First-principles data

DFT-PBE gives RuP3 (Im-3) a ρ_calc of 4.92 g/cm³, an energy above the lowest-energy combination of other phases of 145 meV/atom, a cohesive energy of the solid of 4.70 eV per atom and an electronic DOS g(E_F) of 0.74 per eV per atom.